Computed values

We ran RPBE on tungsten diffusing through bulk ruthenium (remark: the same calculation in r2SCAN missed its lab check) and found that its energy of the substitutional W above the most stable state of W there is 0.00 eV and its energy of the pair of substitutional W and a vacancy on Ru sites above the most stable state of W there is 2.65 eV.

When grain boundary diffusion of W along the Σ7 (321)[-111] symmetric tilt boundary in fcc Rh is calculated with r²SCAN (remark: this method missed its lab check), the energy of the substitutional W above the most stable state of W there is 0.00 eV and the energy of the pair of substitutional W and a vacancy on Rh sites above the most stable state of W there is 1.03 eV.